Computed values

According to GGA-PBEsol, SiO2 (Ima2) (-3.6% biaxial strain in the (001) plane) has a first-shell O bond distance (max.) of 1.626 Å and a (001) out-of-plane strain of -0.167 %.
At the GGA-PBEsol level, Ba₄Ti₂PtO₁₀ (Cmce) (+3% uniaxial strain along [010]) shows a first-shell O bond distance (max.) of 2.034 Å and an avg. transverse strain ε_T of -0.920 %.
At the GGA-PBE level, TaNbO5 (Pm) (-0.75% uniaxial strain along [100]) shows a first-shell O bond distance (max.) of 2.198 Å and an avg. transverse strain ε_T of 0.230 %.
According to GGA-PBEsol, Ba₃HfZr₂O₉ (Cmmm) (-1.5% biaxial strain in the (001) plane) has a first-shell O bond distance (max.) of 2.106 Å and a (001) out-of-plane strain of 0.809 %.